| Formula | Space group | lab value | Theory | Remark | net magnetic moment μ [μB/atom] |
|---|---|---|---|---|---|
| α-Sm2S3 | Pnma | - | DFT-r2SCAN | 4f moments left out | 0.00 |
| AlMnFe2 | I4/mmm, No. 139 | AlMnFe2 (L21): saturation moment per atom 0.395 μB (spontaneous magnetisation at 4.2 or 5 K) | DFT-r2SCAN | - | 0.00 |